DFT results

GGA-PBEsol predicts that orthorhombic AlInMgO4 (#74) has a unit-cell edge length a of 5.926 Å, a b lattice parameter of 6.129 Å and a c lattice constant of 8.615 Å.

HSE06 predicts that Cd at the Li position (CdLi) in tetragonal RhLiO2 (#141) (1 in 8) has a calculated largest energy gap near the Fermi level of 2.165 eV and a calculated ε(lowest unoccupied) − ε(highest occupied) of 0.000 eV.

PBE+D3 predicts that the (11-20) surface of Ga3Al2P2As3 (R3m) (6.0 Å film) has a valence band maximum below the vacuum level of 5.36 eV.

PW91 gives trigonal GaInAsSb (#156) a N(E) within ~0.2 eV of EF of 0.112 states/eV per atom.

GGA-PBE predicts that orthorhombic SnCd2O4(010) surface (#55) (14.9 Å film) (remark: doubtful: it includes the strain energy of another functional's geometry) has a surface formation energy of 0.81 J/m².

LDA predicts that orthorhombic NiSi(110) surface (#59) (4.4 Å film) has an E_vac − EF of 5.10 eV. Experiment gives NiSi (Pnma) a work function of 4.82 eV.

optB88-vdW predicts that a sheet of monoclinic ZrHf3Se8 (#10) (2 layers) has an electron affinity χ of 5.30 eV.

PET-OMat-S (machine-learned potential) gives a neutral C interstitial in hexagonal FeGe (P6/mmm) (36-atom cell, Ge-rich) a formation energy E_f of 2.99 eV.

PBE+D3(BJ) gives rhombohedral Bi(11-20) surface (#166) (11.3 Å film) an E_vac − EF of 4.31 eV. When Bi (A7, R-3m) is measured, the work function is 4.28 eV (thermionic).

r²SCAN gives monoclinic Ge3Sn2SiN8 (#6) an electron effective mass of 0.24 m_e.

vdW-DF predicts that monoclinic MoWTe4 (#6) (remark: doubtful: it relaxed to a cell whose proportions differ from the given one's by over 8%) has a N(E) within ~0.4 eV of EF of 0.306 states/eV per atom.

r2SCAN+rVV10 predicts that cubic CdMg3O4 (#221) (remark: doubtful: it includes the strain energy of another functional's geometry) has a formation energy per atom of -2.50 eV atom⁻¹.

GGA-PBE predicts that orthorhombic SnHfO4(100) surface (#65) (6.8 Å film) has an electron affinity χ of 5.99 eV.

HSE06@PBE gives a sheet of GeBiSbTe4 a calculated band-gap energy of 1.26 eV.

GGA-PBE gives a neutral In-on-P antisite (InP) (next to 1 Ga and 3 In) in CuPt-type GaInP2 (28-atom cell) a M_tot per cell of 0.000 μ_B and a highest spin moment of any atom of 0.000 μ_B.

optB88-vdW gives a sheet of InGaSeTe (Cm) (1 layer) an electron effective mass of 0.19 m_e.

PBE+D3(BJ) predicts that a sheet of 6H-CdI2 (#164) (2 layers) has an electron affinity χ of 3.94 eV.

PBE+D3(BJ) gives a sheet of monoclinic MoTaS4 (#12) (2 layers) an energy of cleavage of 0.58 J/m².

PET-OMat-S+D3(BJ) (machine-learned potential) gives trigonal ZrPI (#156) a bulk modulus K of 28 GPa.

EAM (force field) predicts that α-Zr(0001) surface (10.2 Å film) has a surface formation energy of 1.53 J/m². As measured, Zr (α (hcp), P63/mmc) has a mean surface energy of 1.9 J/m².

PET-OMat-S (machine-learned potential) gives monoclinic NiPd2PtSi4 (#6) a formation energy per atom of -0.54 eV atom⁻¹.

r²SCAN predicts that a neutral W-site vacancy (VW) in a sheet of HfWSTe3 (36-atom cell) (remark: doubtful) has an E_vac − EF of 4.98 eV.

r²SCAN predicts that Bi at the Si position (BiSi) in orthorhombic TiSi (#65) (1 in 16) has a N(E) within ~0.4 eV of EF of 0.587 states/eV per atom.

GGA-PBEsol gives monoclinic MgCaO4 (#14) (remark: doubtful) an electron effective mass of 2.47 m_e.

LDA predicts that rhombohedral GeSb2S2Te2 (#160) has an average volume per atom of 25.0 Å³ per atom.

PET-OMat-S (machine-learned potential) predicts that Bi at the Te position (BiTe) (site 6 of 6) in trigonal Mo2SeTe3 (#156) (1 in 18) (remark: doubtful: it includes the strain energy of another functional's geometry) has an energy of substitution of 1.10 eV.

LDA gives trigonal MoTaCN(11-20) surface (#156) (8.8 Å film) (remark: doubtful: it includes the strain energy of another functional's geometry) a surface formation energy of 2.94 J/m².

PBE0@PBE gives a sheet of BiSbBr6 (R3) (1 layer) an electron affinity χ of 3.64 eV.

PBE+D2 gives a neutral Co-on-Ge antisite (next to 3 Co and 6 Ti) in Ti3Co3Ge2Si (P3) (27-atom cell) (remark: doubtful: the average over energy may be far from the value at the Fermi level itself, and can even change the other way) a N(E) within ~0.4 eV of EF of 0.789 states/eV per atom.

GGA-PBE gives monoclinic HgCd2S2Se(010) surface (#8) (6.2 Å film) (remark: doubtful: it includes the strain energy of another functional's geometry) a surface formation energy of 0.34 J/m².

LDA gives Ga substituting for Si in Ge3Si3N8 (P-6) (1 in 6) an energy of substitution of 3.52 eV.

GGA-PBEsol predicts that tetragonal NiCo2Si6(100) surface (#139) (7.5 Å film) has a mean nearest-neighbor separation of 2.294 Å, a slab thickness d between the centres of the outermost atoms of 5.899 Å and a shortest interatomic contact of 2.250 Å.